Computed values

double perovskite Sr₂NdSbO₆ was studied in GW (G0W0 from r2SCAN) (remark: 4f levels left out), where its calculated band gap equals 6.21 eV.

Pd₄SbP (space group Cmc2₁) was studied in HSE06, where its calculated band gap equals 0.00 eV.

Bi3SbTe2 (space group C2/c) was studied in HSE06, where its calculated band gap equals 0.00 eV.

Pd₈Zn₃As₂ (space group Cmmm) was studied in HSE06, where its calculated band gap equals 0.00 eV.

VPd₆Au₅ (space group Immm) was studied in HSE06, where its calculated band gap equals 0.00 eV.

Within r2SCAN+rVV10, KHgScBr6 (space group P-31c) is found to have a calculated band gap of 2.54 eV.

Within HSE06, NdCrOS₂ (space group C2/m) (remark: 4f levels left out) is found to have a calculated band gap of 1.20 eV.

K2PbUS4 (space group P2/m) was studied in HSE06, where its calculated band gap equals 2.46 eV.